Simulation summary

crystal	case	theory	remark	result
amorphous Si3N4 functionalized with NH2 (4.3/nm²) and NH (4.3/nm²)	etch step (*N)SiF3 + HF(g) + HF(g) → *NH + HF(g) + SiF4(g) (HF breaking the last Si-N back bond, with a second HF as the proton's relay; once the site has reacted with 2 HF; the site also has a dative bond to *NH2), attack on the 1.73 Å bond of Si, initially 1.61, 1.61 and 1.63 Å from its three F neighbours and 1.73 and 2.15 Å from its two N neighbours, 1.16 nm² slab cell	HSE06-D3(BJ)//r2SCAN+rVV10	not checked against measurements; one patch of a glass that a learned potential made; one site of one small amorphous model; the surface is metastable, as it has a lower form	co-adsorption energy of the two reactant molecules (negative if bound) -1.39 eV
α-cristobalite SiO2(101) with 2.4 OSiMe3 and 2.4 OH per nm²	etch step (*O)Si(CH3)3 + HF(g) + HF(g) → (*O)SiF(CH3)2 + CH4(g) + HF(g) (HF replacing CH3, with a second HF as the proton's relay), 1.63 nm² cell	HSE06-D3(BJ)//r2SCAN+rVV10	not checked against measurements	co-adsorption energy of both molecules before reaction (negative if bound) -1.29 eV; net reaction energy including product desorption, relative to the separated reactants -1.63 eV; E_rxn at the best site found, isolated reactants to isolated products -1.88 eV; final-state energy before desorption, relative to the separated reactants -2.08 eV